- In4Ga2Te3Se3 (space group #156), (0001)-plane biaxial strain: +2.4%: r2SCAN+D3(BJ) strain energy Es 8.476 meV atom⁻¹, avg. in-plane stress (+ = tension) 1.801 GPa